According to PET-OMAD-S (machine-learned potential), rhombohedral Al<sub>2</sub>Zr<sub>5</sub>C<sub>3</sub> (space group No. 166) has a lowest optical phonon frequency at Γ (imaginary shown as negative) of 57.45 1/cm.

According to MACE-MPA-0 (machine-learned potential), trigonal Cr<sub>3</sub>Ta<sub>3</sub>C<sub>4</sub> (space group No. 156) has a lowest optical phonon frequency at Γ (imaginary shown as negative) of 28.30 1/cm.

According to MACE-MPA-0 (machine-learned potential), hexagonal Sr<sub>2</sub>CsAsCl<sub>2</sub> (space group No. 187) (+0.75% shear deformation between [0001] and [1-100]) has a lowest optical phonon frequency at Γ (imaginary shown as negative) of 24.40 1/cm.

At the AM05 level, antifluorite Li<sub>2</sub>S (biaxial ε<sub>∥</sub> = -1%, (001) plane) shows a lowest optical phonon frequency at Γ (imaginary shown as negative) of 332.7 1/cm, an average high-frequency dielectric constant of 3.884, a n<sub>∞</sub> (orientational average) of 1.971 and a linear birefringence (e-ray index minus o-ray index) of 0.003.

According to PBE, tetragonal Al<sub>2</sub>AgCo (space group No. 123) has a lowest optical phonon frequency at Γ (imaginary shown as negative) of 80.86 1/cm.

At the LDA level, trigonal ordered CdS<sub>0.5</sub>Se<sub>0.5</sub> (space group No. 156) shows a lowest optical phonon frequency at Γ (imaginary shown as negative) of 38.93 1/cm.

At the MACE-MPA-0 (machine-learned potential) level, tetragonal Ni<sub>3</sub>Co<sub>2</sub>Si<sub>10</sub> (space group No. 139) shows a lowest optical phonon frequency at Γ (imaginary shown as negative) of 87.95 1/cm.

At the MACE-MPA-0 (machine-learned potential) level, tetragonal RuCoGeAl (space group No. 99) shows a lowest optical phonon frequency at Γ (imaginary shown as negative) of 139.2 1/cm.